First-principles data

HISS + transition-state theory with r2SCAN prefactors predicts that oxygen vacancy (V_O) in amorphous InGaZnO₄ quenched at 270 K/ps (sample #8, 168 atoms) (remark: a learned potential made the glass; not checked against measurements; corrected for the glass's own relaxation) has a trap-limited defect diffusivity at 100 °C as log10(D in cm²/s), EF at the CBM, trapping in charge state 0 of -23.2, a trap-limited defect diffusivity at 200 °C as log10(D in cm²/s), EF at the CBM, trapping in charge state 0 of -18.7, a trap-limited defect diffusivity at 300 °C as log10(D in cm²/s), EF at the CBM, trapping in charge state 0 of -15.8 and a trap-limited defect diffusivity at 400 °C as log10(D in cm²/s), EF at the CBM, trapping in charge state 0 of -13.7. HISS + transition-state theory with r2SCAN prefactors gives an O vacancy in amorphous In-Ga-Zn oxide (In:Ga:Zn = 4:2:3) (168-atom sample no. 6) (remark: a learned potential made the glass; not checked against measurements; corrected for the glass's own relaxation) a trap-limited defect diffusivity at 100 °C as log10(D in cm²/s), EF at the CBM, trapping in charge state 0 of -20.2, a trap-limited defect diffusivity at 200 °C as log10(D in cm²/s), EF at the CBM, trapping in charge state 0 of -16.0, a trap-limited defect diffusivity at 300 °C as log10(D in cm²/s), EF at the CBM, trapping in charge state 0 of -13.3 and a trap-limited defect diffusivity at 400 °C as log10(D in cm²/s), EF at the CBM, trapping in charge state 0 of -11.4.